{"formula": "orthorhombic barium trisulfide", "sg": "Aea2, #41", "measured": "BaS3 (P-421m): density = 3.94 g/cm³ (single crystal, X-ray density, X-ray diffraction)", "xc": "HSE", "lattice constant a [angstrom]": 7.083, "unit-cell edge length b [angstrom]": 8.553, "c lattice constant [angstrom]": 7.607, "crystal density [g/cc]": 3.366, "average nearest-neighbour interatomic distance [angstrom]": 2.327, "mean interatomic distance between barium and its 9 nearest neighbouring atoms [angstrom]": 3.318}
{"formula": "GdYIn2Al4", "sg": "P4/mmm", "case": "2 + 2 superlattice", "xc": "HSE", "E_f [eV atom⁻¹]": -0.43}
{"formula": "tetragonal CeSeCl", "sg": "P4/nmm, #129", "xc": "GGA-PBEsol", "volume per atom [Å³ per atom]": 23.2}
{"formula": "TaMoS3Se", "sg": "Pmc21", "xc": "rev-vdW-DF2", "volume per atom [Å³ per atom]": 19.3}
{"formula": "MgAsP", "sg": "C222", "case": "2 + 2 superlattice", "xc": "HSE", "crystal density [g/cc]": 3.176, "average nearest-neighbour interatomic distance [angstrom]": 2.381, "lattice constant a [angstrom]": 11.02, "unit-cell edge length b [angstrom]": 11.02, "c lattice constant [angstrom]": 4.483, "mean interatomic distance between arsenic and its 4 nearest neighbouring atoms [angstrom]": 2.519}
{"formula": "tetragonal Sc4Au2TlCd", "sg": "P4/mmm, #123", "case": "superlattice period 1 + 1", "xc": "r2SCAN+SOC", "mean density of states in a window of roughly ±0.4 eV centred on EF [states/eV per atom]": 0.790}
{"formula": "trigonal Sn2Zn2TeSSe2", "sg": "P3m1, #156", "case": "superlattice period 1 + 1", "xc": "r2SCAN+rVV10", "remark": "doubtful: the gap is so narrow that the bands may be crossed or inverted", "calculated band-gap energy [eV]": 0.07}
{"formula": "trigonal Sc3Sb2Te", "sg": "P-3m1, #164", "xc": "DFT-LDA", "remark": "doubtful: it includes the strain energy of another functional's geometry", "E_f [eV atom⁻¹]": -1.13}
{"formula": "orthorhombic Y2SnGe", "sg": "Amm2, #38", "case": "superlattice period 1 + 1", "xc": "HISS", "mean density of states in a window of roughly ±0.4 eV centred on EF [states/eV per atom]": 0.399}
{"formula": "PbAt2", "case": "two-dimensional crystal, two monolayers in the same orientation, astatine above lead", "xc": "HSE12", "calculated smallest valence-to-conduction band gap at the same k-point [eV]": 2.781}
{"formula": "tetragonal HfFeZn2Ag2", "sg": "P-4m2, #115", "case": "superlattice period 2 + 2", "xc": "r²SCAN", "magnetic moment [μ_B/atom]": 0.33}
{"formula": "monoclinic U2BiSbTe2", "sg": "P2_1/m, #11", "case": "superlattice period 2 + 2", "xc": "r²SCAN", "magnetic moment [μ_B/atom]": 0.95}
{"formula": "AgPtCu2", "sg": "P2/m", "case": "3 + 3 superlattice", "xc": "mBEEF", "calculated band-gap energy [eV]": 0.00}
{"formula": "rhombohedral Ti2GaC", "sg": "R3m, #160", "xc": "r²SCAN", "E_f [eV atom⁻¹]": -0.85}
{"formula": "tetragonal germanium arsenide", "sg": "I4mm, #107", "xc": "WC", "mean density of states in a window of roughly ±0.4 eV centred on EF [states/eV per atom]": 0.274}
{"formula": "Zr6Ga2CN", "sg": "C2/m", "case": "1 + 1 superlattice", "xc": "HSE", "mean density of states in a window of roughly ±0.4 eV centred on EF [states/eV per atom]": 0.446}
{"formula": "CsGdS2", "sg": "R-3m", "xc": "HSE", "magnetic moment [μ_B/atom]": 1.75}
{"formula": "Ir3SiGe", "sg": "P2/c", "case": "2 + 2 superlattice", "xc": "GGA-PBEsol", "E_f [eV atom⁻¹]": -0.40}
{"formula": "MgSnSi2O6", "case": "two-dimensional crystal, two monolayers in the same orientation, tin above silicon", "xc": "r2SCAN+D3(BJ)", "calculated band-gap energy [eV]": 3.06}
{"formula": "hexagonal HfRuGe", "sg": "P-6m2, #187", "xc": "AM05", "volume per atom [Å³ per atom]": 16.1}
{"formula": "tetragonal Ni3Pt", "sg": "I4/mmm, #139", "measured": "Ni0.75Pt0.25 (alloy): saturation moment per atom = 0.44 μB", "xc": "GGA-PBEsol", "magnetic moment [μ_B/atom]": 0.57}
{"formula": "PtGe2", "sg": "Pnnm", "xc": "DFT-LDA", "mean density of states in a window of roughly ±0.4 eV centred on EF [states/eV per atom]": 0.385}
{"formula": "monoclinic VAgAu", "sg": "Cm, #8", "case": "superlattice period 1 + 1", "xc": "r²SCAN", "mean interatomic distance between gold and its 12 nearest neighbouring atoms [angstrom]": 2.859, "mean interatomic distance between silver and its 12 nearest neighbouring atoms [angstrom]": 2.860}
{"formula": "orthorhombic La2Pd2Ga4SiGe", "sg": "Pmm2, #25", "case": "superlattice period 1 + 1", "xc": "GGA-PBEsol", "volume per atom [Å³ per atom]": 18.8}